DFT results

the gas-phase reaction LaCl3(thf) → LaCl3 + THF, thf: tetrahydrofuran; PBE0-D3(BJ); d(La-O) to the leaving ligand in the reactant: 2.452 Å; total WMBO to the leaving ligand: 0.38; relaxed force constant of the bond that breaks: 80 N/m; Bader fragment charge of the leaving ligand before dissociation: 0.07 e; ΔE_elec for dissociation into unrelaxed fragments: 135 kJ mol⁻¹
gas-phase reaction LaCl3(OH2) → LaCl3 + H2O; PBE0-D3(BJ); d(La-O) to the leaving ligand in the reactant: 2.537 Å; total WMBO to the leaving ligand: 0.33; relaxed force constant of the bond that breaks: 63 N/m; Bader fragment charge of the leaving ligand before dissociation: 0.05 e; ΔE_elec for dissociation into unrelaxed fragments: 100 kJ mol⁻¹